First-principles data

According to LAK with a full core hole on r²SCAN geometries, an O atom (neighbours Zn at 1.96 Å (which has 4 O), In at 2.08 Å (4 O), In at 2.13 Å (5 O), In at 2.46 Å (5 O); 2.51 Å from the defect) at an O vacancy (charge +2; the missing O was bonded to 1 In, 1 Ga and 1 Zn; nearest metals Ga at 2.0 Å, Zn at 2.1 Å, In at 2.3 Å, Ga at 2.6 Å and Ga at 3.3 Å) in amorphous InGaZnO4 of low density (5.53 g/cm³) (1 eV broadening, energy scale calibrated to ZnO's measured peak) (remark: such values missed their lab check; a learned potential made the glass; includes a lasting rearrangement of the glass) has an oxygen K-edge photoabsorption onset (defined by σ reaching 0.25 Mb) of 531.18 eV, an O K-edge XAS intensity-weighted average energy (IWAE, 528–548 eV) of 538.01 eV, an E_peak (O K-edge XAS, peak 1 of 3) of 535.2 eV, a hν at the 2nd of 3 O K-edge absorption maxima of 537.6 eV and a photon energy at the 3rd of 3 O K-edge absorption maxima of 541.8 eV.